Computed values

anatase HfO2 in I4_1/amd, palladium incorporated on the hafnium sublattice (PdHf), -0.5% (001) epitaxial strain, dopant fraction 1/10 by TPSS (remark: doubtful: it includes the strain energy of another functional's geometry) -> energy of substitution 11.0 eV
trigonal Ta5ZrC6 in P-3m1, nitrogen incorporated on the carbon sublattice (NC) (site 1 of 3), 1 in every 24 substituted by PET-OMAD-S (machine-learned potential) -> energy of substitution -1.1 eV
rhombohedral Al3ScO6 in R3, nitrogen incorporated on the oxygen sublattice (NO) (site 1 of 2), 1 in every 24 substituted by SevenNet-0+D3(BJ) (machine-learned potential) -> energy of substitution 5.2 eV
Si in Ia-3, As substituting for Si, 1 in 32 by r²SCAN -> energy of substitution 0.3 eV
CdZnS2 in P3m1, Sb substituting for Zn (site 1 of 2), 1 in 8 by PBEsol -> energy of substitution 3.1 eV
SiS2, In substituting for Si in a sheet, 1 in 8 by PBE -> energy of substitution 1.9 eV
zincblende SiGe, boron incorporated on the silicon sublattice (BSi), 1 in every 16 substituted by r²SCAN (remark: doubtful: it includes the strain energy of another functional's geometry) -> energy of substitution 0.9 eV
hexagonal WTaS4 in P-6m2, iodine incorporated on the sulfur sublattice (IS) (next to 3 Ta), 1 in every 16 substituted by r²SCAN (remark: doubtful: it includes the strain energy of another functional's geometry) -> energy of substitution 0.7 eV